Simulation summary

r²SCAN+rVV10 predicts that polar orthorhombic Hf0.5Zr0.5O2 (space group 29) with cation-site La at 6.25% and compensating O vacancies on 1.56% of the O sublattice ((001) film at -2% biaxial strain, one quasi-random Hf15Zr15La2O63 cell, single domain, axis 1 the long one and 3 along the polarization as counted from fluorite) has a clamped-ion elastic stiffness C33 of 437 GPa.
DFT-HSE06 predicts that a vacancy of Ga in beta-Ga2O3 (C2/m) (charge -2, spin 1/2, on the Ga site with 4 O at a mean 1.84 Å, about Cs symmetry, nucleus: Ga with 4 O at 1.82 to 1.87 Å, 3.26 Å from the atom with the most spin, mean of 2 alike) (remark: the state is in doubt) has a CQ(⁶⁹Ga) of 15.1 MHz, an asymmetry of the EFG tensor of 0.35 and an atomic spin population (Voronoi partitioning) of -0.001 electrons.
rev-vdW-DF2 gives AlBr2Cl* dissociation to AlBrCl* + Br* on the Al3Sc(111) surface exposing both Al and Sc (remark: this method missed its lab check) a transition-state energy relative to the adsorbed reactant of 0.12 eV and an apparent activation barrier, referenced to the gas-phase reactant of -1.88 eV.
HSE06 on r²SCAN+rVV10 geometries gives antipolar orthorhombic (Pbca) HfO2 with Sr on 3.12% of the cation sites and compensating vacancies on 1.56% of the O sites (clamped to the polar phase's (111) plane at +3% biaxial strain, in its own lowest orientation, one quasi-random Hf31SrO63 cell) (remark: not checked against measurements) an E_HOMO − E_HOMO(polar Pca2_1 film), anion-aligned of -0.03 eV and a conduction-band offset relative to the polar Pca21 film (anion-aligned) of 0.43 eV.
DFT-r2SCAN gives the Σ5 (210) twin boundary in B20 CoSi a closest Co-Co approach of 2.48 Å, a smallest distance between an cobalt atom and any silicon atom of 2.22 Å and a closest Si-Si approach of 2.45 Å.
r²SCAN with semicore states gives an O atom (bonded to 2 In and 1 Ga at 1.84 to 2.22 Å) in low-density amorphous InGaZnO4 (5.24 g/cm³) (defect-free, quenched sample 4) (remark: such values missed their lab check; a learned potential made the glass) an electric quadrupole coupling constant C_Q of the O-17 nucleus of 5.93 MHz.
HSE06 ΔSCF on r²SCAN+rVV10 geometries predicts that an F atom (bonded to Hf of the surface; accepting an H bond from O) of reacted HF (split into F (on Hf) and H (on O)) on bare monoclinic-phase HfO2 (-111) substrate (coverage 0.76 per nm²) (remark: not checked against measurements; other products may be lower) has a F 1s core-level shift with respect to H-bound F in gaseous HF of -5.22 eV.
r²SCAN+rVV10 with PBEsol's Born charges and ε∞ predicts that anatase-phase TiO2 with 2 Nd substituted for Ti and 1 O atom removed in a cell of 16 formula units (lowest arrangement found, stress-free, space group P1, the ideal anatase cell's axes a ≤ b, single domain at 0 K and fixed strain) (remark: this method missed its lab check; seems to include a switch that may be irreversible; the cell is polar, so this may be a frozen ferroelectric's response) has a b-axis relative permittivity between −1 and +1 MV/cm of 76.0, a polarisation response to a 1 MV/cm field along b, in the less polarisable sense of 4.00 μC/cm2, an energy stored per unit volume in a 1 MV/cm field along the stiffer of the ±b directions of 1.95 J/cm³, a b-axis polarisation at 1 MV/cm relative to zero field (softer sense) of 9.28 μC/cm2 and a stored energy density at 1 MV/cm along the b axis for the softer field polarity of 2.20 J/cm³.
optB88-vdW//rev-vdW-DF2 predicts that the elementary step IrO(CH2CHCHCH2)* + * → IrO* + CH2CHCHCH2* on Ir(211) (remark: the same calculation in rev-vdW-DF2 missed its lab check; the barrier may be far too high, as the path may not begin at the reactant's lowest pose) has a transition-state energy relative to the adsorbed reactant of 0.50 eV.
r²SCAN molecular dynamics gives the C recoil in C (Fd-3m) (bonded to 4 C, 184-atom cell at 0 K, kicked along [-1 0.19 0], 47° from pointing at a bonded neighbour, on a line that passes 0.7 Å from the C atom 3.5 Å ahead, one trajectory after a recoil of 35.7 eV) a recoil atom kinetic energy after 25.63 fs of 2.40 eV, a recoil atom kinetic energy after 36.48 fs of 0.88 eV, a recoil atom kinetic energy after 54.87 fs of 0.43 eV, a recoil atom kinetic energy after 81.53 fs of 0.72 eV and a recoil atom kinetic energy after 122.29 fs of 0.12 eV.
r²SCAN ΔSCF on r²SCAN+rVV10 geometries predicts that a surface Zn atom (bonded to 3 O, and to O of the adsorbate; 1.4 Å below the adsorbate-free surface's top heavy atom) beside the adsorbed product of the step O-H* + MoO2Cl2 → O-MoO2Cl* + HCl on hydroxylated wurtzite ZnO(0001) (5.6 bridging OH/nm²) (coverage 0.92 per nm²) (remark: its lab check passed, but had no case like this; the slab has an unscreened polarization field; the product may have lower forms) has a final-state relaxation term in BE(Zn 2p3/2) − BE(substrate Zn 2p3/2) of 0.02 eV.
DFT-r2SCAN predicts that a free-standing (101) nanofilm (thickness 2.96 nm) of MoSi2 (I4/mmm) (30 atomic layers, both faces Si-terminated and cut 0.99 Å above the next Mo layer, 300 K, current along [010], by projection on atomic spheres) has a layer-resolved ballistic conductance fraction (layer 13 from the top, Si plane) of 0.2 %, a layer-resolved ballistic conductance fraction (layer 14 from the top, Mo plane) of 3.4 % and a layer-resolved ballistic conductance fraction (layer 15 from the top, Si plane) of 0.2 %.
DFT-HSE06 predicts that HfO2:Eu (12.5 cat%) in the monoclinic P21/c phase with compensating V_O on 3.12% of sites (stress-free, one quasi-random Hf28Eu4O62 cell) (remark: not checked against measurements) has a mean electronic dielectric constant of 4.18.
transition-state theory on r²SCAN+rVV10 predicts that the reaction Hf(NMe2)4 → C8H23HfN4* + H* (by C-H scission; Hf(NMe2)4 = tetrakis(dimethylamido)hafnium) at a full inhibitor layer of thiophene (bound by thiophene → C4H4S*; 2.7 per nm²), less one molecule per cell, on pristine W(110) (1.48 nm² cell, gas at 10 Pa) (remark: not checked against measurements; with estimated vibrations) has an activation energy of the reaction from the adsorbed state, from the local Arrhenius slope at 250 °C of 0.47 eV, a log10 A (s⁻¹), reaction from the adsorbed state, 250 °C of 8.5, a log10 of the surface reaction rate constant relative to the adsorbed state, k in s⁻¹, T = 250 °C of 4.0, a base-10 logarithm of the reverse rate coefficient in s⁻¹ at 250 °C of 1.6 and a log10 of the reaction probability per impingement at T = 250 °C of -5.4.
HSE06 + Boltzmann transport with a constant mean free path gives Y5Ge4 (Cmce) (r2SCAN structure, axes b < c < a) (remark: not checked against measurements) a transverse ordinary magnetoresistance Δρ/ρ0 (three-axis mean, B × mean free path = 100 T·nm) of 1.2 %, a transverse ordinary magnetoresistance Δρ/ρ0 (three-axis mean, B × mean free path = 1000 T·nm) of 42 %, an orbital contribution to the longitudinal magnetoresistance at Bλ = 100 T nm, averaged over x, y and z of 0.90 % and an orbital contribution to the longitudinal magnetoresistance at Bλ = 1000 T nm, averaged over x, y and z of 22 %.
DFT-r2SCAN gives cleavage fracture on (100) planes in TaAl3 (I4/mmm) (D022 structure) (remark: this method missed its lab check; leaves out plastic flow and lattice trapping) an ideally brittle (Griffith) mode I toughness, minimised over crack front orientation of 1.08 MPa m^0.5 and a mode I critical stress intensity factor from the Griffith criterion, maximized over crack-front directions of 1.09 MPa m^0.5.